Ge(111), with one H on each top Ge atom, after adsorbing 1.6 H per nm², 1.25 nm² cell / HSE06//r²SCAN+rVV10 (remark: a rebuilt layer, which a real surface needn't reach; r2SCAN+rVV10 missed its lab check on level shifts) / ΔE_vac vs. the unmodified surface (referenced to the potential deep in the slab) 0.12 eV
low-density amorphous InGaZnO4 (5.24 g/cm³), In atom (bonded to 6 O; 3.94 Å from the defect) at an O vacancy with one H 2.5 Å away (charge -1; as H on metal; the missing O was bonded to 1 In and 2 Zn; the metals nearest to the vacant site are Zn at 1.2 Å, In at 1.9 Å, Zn at 2.8 Å, Ga at 3.1 Å and Ga at 3.4 Å) / r2SCAN (remark: not checked against measurements; a learned potential made the glass; metals trap two of the electrons, and in HSE06 such forms are almost never as stable as charge +1; without the cell's charged background, about 0.2 eV higher per unit of positive charge; with the core hole its sign may differ) / In 1s binding energy shift in the initial-state approximation, relative to the In mean in the pristine film -0.25 eV / In 1s binding energy shift without final-state effects, relative to the same atom in the absence of the defect -0.33 eV
thermal ALD of iridium on the Ir(211) surface from sequential doses of (methylcyclopentadienyl)(1,3-cyclohexadiene)iridium(I) and CH3OH, doses: 10 Pa for 2 s then 100 Pa for 10 s, with 5 s purges, chd: 1,3-cyclohexadiene / a mean-field microkinetic model on optB88-vdW//rev-vdW-DF2 (worse than guessing on published processes) (remark: this model missed its lab check; every site acts as a step edge in the model; the precursor already loosens a ligand as it lands; the model has no sink for the precursor's carbon, so any that stays limits growth; unlimited, CVD-like growth from an endless supply of gas, with solid C favoured) / net Ir loading per cycle at T = 400 °C 9.4 atoms/nm²
AlSb (F-43m) with Ge on 6.25% of the Al sites (1.1×10²¹ cm⁻³), periodic array of neutral dopants, at the undoped r2SCAN+rVV10 lattice, no spin-orbit coupling / LAK on r²SCAN geometries (remark: not checked against measurements) / calculated average energy above E_v of the dopant-induced gap band in the minority-spin channel 1.51 eV / calculated minority-spin in-gap impurity band minimum (energy above the VBM) 1.07 eV / calculated top of the minority-spin in-gap impurity band relative to the VBM 1.64 eV / fractional occupancy of the in-gap impurity band in the minority-spin channel 6 % / Ge contribution to the minority-spin impurity band in the band gap 20 % / weight of the minority-spin in-gap impurity band on the neighbors of Ge 47 %
CdSe (cadmium selenide) (P63mc), wurtzite, (0001)[1-100] shear, all other stress components relaxed / r2SCAN (remark: on a coarse k-mesh that may miss the band edges) / E_g at σ_max(r2SCAN) 0.72 eV
reaction Al(C2H5)2(Cp)* → Al(C2H5)(Cp)* + C2H5* on Al-terminated NiAl(100) / RPBE//rev-vdW-DF2 (remark: an adsorbate's ring lies on the surface, and has nearly left its metal) / energy barrier for the surface reaction from the adsorbed initial state 0.44 eV
hydroxylated m-ZrO2(001) slab with 7.5 bridge-bonded OH per nm² of surface, N atom (in C12H29N3Ta; bonded to 2 C and Ta, and to Zr of the surface) of the adsorbed product of the step O-H* + Ta(NtBu)(NEt2)3 → O-Ta(NtBu)(NEt2)2* + HNEt2, θ = 0.93 nm⁻² / PBEsol ΔSCF on r²SCAN+rVV10 geometries (remark: not checked against measurements; the product may have lower forms) / N 1s binding energy shift with respect to N bonded to 2 C and Ta in gas-phase TBTDET -0.31 eV
perovskite cell of 8 CaTiO3 units with co-substitution of 4 Ca by Nd and 4 Ti by Al, one SQS realization, zero-stress geometry, s.g. P1 / r²SCAN+rVV10 (remark: not checked against measurements; 4f levels left out) / calculated electronic band gap 2.92 eV